Calculated properties

monoclinic TaLiTeO6 [P21] by DFT (r2SCAN) -> formation energy -2.1 eV/atom
monoclinic Pd2Rb5Cl9 [C2/m] by DFT (r2SCAN) -> formation energy -1.7 eV/atom